Calculated properties

Task: estimate the GGA-PBE result for YSc2Al3N6 (P2/m) (remark: doubtful: the cell and its end members may not have kept one structure).
Answer: excess enthalpy over a mechanical mixture of P2/m YSc5N6 and P2/m YAl5N6 146.2 meV per atom